Simulation summary

## Y4Ru2Zn2BC [P4/mmm], 1 + 1 superlattice
HISS results
calculated band gap: 0.0 eV